DFT results

La5Ga3 [No. 130] was studied in DFT (r2SCAN), where its net magnetization equals 0.1 μB per atom. ordered AgGa0.5Al0.5Te2 [No. 82] was studied in hybrid DFT (HSE06), where its calculated minimum direct energy gap equals 1.64 eV, its calculated band gap including spin-orbit coupling equals 1.43 eV and its calculated minimum vertical band gap in the presence of SOC equals 1.43 eV. Ca2MgSbO6 [No. 14] was studied in DFT (r2SCAN), where its average atomic basin volume of calcium from Bader analysis equals 11.6 Å³, its average atomic basin volume of magnesium from Bader analysis equals 4.6 Å³, its average atomic basin volume of antimony from Bader analysis equals 8.6 Å³ and its average atomic basin volume of oxygen from Bader analysis equals 13.9 Å³. Within DFT (r2SCAN), Cu2V2O7 [P-1] is found to have an electron band mass of 12.00 m_e. Within DFT (r2SCAN), LiSc3S4 [No. 65] is found to have a dNN(Li–S) of 2.58 Å and a dNN(Sc–S) of 2.60 Å. Within DFT (r2SCAN), Ba2Ni9B6 [No. 167] is found to have a smallest boron–boron separation d_min of 1.73 Å, a dNN(Ni–B) of 2.07 Å and a dNN(Ba–Ni) of 2.95 Å. Within DFT (r2SCAN), CrIr2Zn2 [No. 139] (remark: metallic, and in good metals electrons carry most of the heat) is found to have a Pugh's ratio B/G of 2.24, a longitudinal sound velocity of 4.72 km/s, a transverse sound velocity of 2.50 km/s, a vm of 2.79 km/s, a Debye characteristic temperature of 349 K and a lower limit of lattice thermal conductivity of 0.95 W/m-K. Cd4BeTe5 [No. 82] was studied in r2SCAN+rVV10, where its shear elastic modulus equals 17.2 GPa, its Young's modulus equals 45.9 GPa, its transverse contraction ratio equals 0.33, its calculated density equals 5.75 g/cm3, its bulk modulus of elasticity equals 45.7 GPa and its AU equals 0.77. MnSnVF6 [No. 163] was studied in r2SCAN+U, where its shear elastic modulus equals 18.6 GPa, its Young's modulus equals 51.1 GPa, its transverse contraction ratio equals 0.38, its calculated density equals 4.20 g/cm3, its bulk modulus of elasticity equals 65.8 GPa and its AU equals 1.5. ScZr2Ru5Si2 [No. 127] was studied in DFT (r2SCAN), where its V/N equals 16 Å^3/atom. CsKPbO3 [C2/c] was studied in DFT (r2SCAN), where its average atomic basin volume of cesium from Bader analysis equals 35.2 Å³, its average atomic basin volume of potassium from Bader analysis equals 19.3 Å³, its average atomic basin volume of lead from Bader analysis equals 17.2 Å³ and its average atomic basin volume of oxygen from Bader analysis equals 17.5 Å³. CsLu5Se8 [C2/m] was studied in r2SCAN+rVV10, where its density of states effective mass for electrons equals 0.68 m_e, its NC (300 K) equals 1.4e+19 cm⁻³, its energy separation to the next conduction band equals 0.46 eV, its mh equals 0.76 m_e, its density of states effective mass of holes equals 1.1 m_e and its valence-band effective DOS at room temperature equals 3.1e+19 cm⁻³.